Calculated properties

With SevenNet-l3i5 (machine-learned potential), we obtain for Hf8Ni4As3P (Cm) (+0.75% biaxial strain in the (001) plane) a volume of 17 Å³ per atom. With PBEsol, we obtain for LuCuO3 (Pm-3m) a density of states within about 0.2 eV of the Fermi level of 0.200 states/eV per atom, a shear modulus (Hill average) of 85.16 GPa, a Young's modulus (Hill average) of 224.7 GPa, an elastic constant C11 of 386.8 GPa, an elastic constant C12 of 117.2 GPa and an elastic constant C44 of 62.07 GPa. Calculations on Pb2Mg6Se4Te3S (Fmm2) with PBEsol yield a calculated smallest direct gap of 1.334 eV. With HSE06, we obtain for Mn3GeTe4 (I-42m) (at the lattice parameters of Cu3GeTe4) a calculated band gap of 0.0 eV. Calculations on Na2TlPSe4 (I-42m) with r2SCAN (remark: doubtful) yield a hole mass (harmonic mean over directions) of 1.610 m_e. Calculations on Nb2IrCo (R-3m) with PBEsol+DMFT yield a largest lasting moment of a d shell in the paramagnet of 0.883 μB, a largest instantaneous moment of a d shell of 1.746 μB and a mass enhancement of the quasiparticles of 1.659. Calculations on CuHS (Aem2) with rev-vdW-DF2 yield a volume of 15 Å³ per atom. Calculations on Mg2Cu3Si (R-3m) with PET-OMat-S (machine-learned potential) yield a shear modulus (Hill average) of 53.58 GPa, a Young's modulus (Hill average) of 135.1 GPa, an elastic constant C11 of 163.6 GPa, an elastic constant C12 of 55.99 GPa, an elastic constant C13 of 52.58 GPa and an elastic constant C33 of 199.7 GPa. Calculations on C2H10BN (P2_1/c) with HSE06+D3 yield a mean electron effective mass of 1.55 electron masses. With r2SCAN, we obtain for Sn6S2PoTe3 (C2/m) a formation energy of -0.2 eV per atom. Calculations on CsSrP (P4/nmm) (at the lattice parameters of CsCaP) with HSE06 yield a bulk modulus of 30 GPa. Calculations on Fe14AlPb (Cmmm) (on the lattice of Fe14AlGe) with GAM yield a density of states within about 0.4 eV of the Fermi level of 0.692 states/eV per atom, a spin polarisation near the Fermi level of -45.90 % and a largest spin moment on one atom of 2.598 μB.